{"compound": "ordered Mg0.5Zn0.5Lu", "space_group": "Fm-3m", "method": "DFT-PBEsol", "remark": "without LO-TO splitting", "maximum zone-center phonon frequency (no LO-TO splitting) [cm-1]": 244}
{"compound": "Ba2Sr2In3GaAl4", "space_group": "I4mm", "method": "PET-OMat-S (machine-learned potential)", "B0 [GPa]": 30}
{"compound": "K4Au4SeS3", "space_group": "Pm", "method": "DFT-r2SCAN", "theoretical electronic band gap [eV]": 2.4}
{"compound": "InBPSb", "space_group": "R3m", "method": "vdW-DF3-opt2", "remark": "doubtful: it includes the strain energy of another functional's geometry", "formation enthalpy [eV/atom]": 0.2}
{"compound": "ZrWGe2Si2", "space_group": "P4mm", "method": "DFT-r2SCAN", "mean atomic volume [Å3/atom]": 16}
{"compound": "Mg2ZnC3N6", "space_group": "C2/m", "method": "DFT-r2SCAN", "directional harmonic mean hole mass ⟨1/mh*⟩⁻¹ [m₀]": 0.995, "excess enthalpy over a mechanical mixture of R-3m MgCN2 and R-3m ZnCN2 [meV atom⁻¹]": 0.582}
{"compound": "Ba6Se3Te2S", "space_group": "C2/m", "method": "MACE-MPA-0 (machine-learned potential)", "shear sound speed (polycrystalline) [km/s]": 2.117, "ΘD (elastic) [K]": 206.5}
{"compound": "Cs2LiRhCl6", "space_group": "P-3m1", "method": "vdW-DF3-opt2", "remark": "doubtful", "CBM effective mass [m₀]": 1.79}
{"compound": "Ag2NaLiZn2Se4", "space_group": "C222", "method": "DFT-HSE06", "mean atomic volume [Å3/atom]": 30}
{"compound": "Sn5S2Se2Te", "space_group": "R3m", "method": "DFT-r2SCAN", "remark": "doubtful: the gap is so narrow that the bands may be inverted", "directional harmonic mean hole mass ⟨1/mh*⟩⁻¹ [m₀]": 0.272}
{"compound": "BaAuCdGe2", "space_group": "I-4m2", "method": "PET-OMat-S (machine-learned potential)", "second-order elastic constant C44 [GPa]": 28.84, "polycrystalline Poisson's ratio ν (Hill average)": 0.288, "polycrystalline longitudinal sound velocity [km/s]": 3.338, "shear sound speed (polycrystalline) [km/s]": 1.821, "ΘD (elastic) [K]": 208.3}
{"compound": "RbAgSnCl6", "space_group": "P312", "method": "DFT (LDA)", "G_Hill [GPa]": 4.05, "E_VRH [GPa]": 11.26, "second-order elastic constant C11 [GPa]": 33.86, "second-order elastic constant C12 [GPa]": 25.86, "second-order elastic constant C13 [GPa]": 14.76}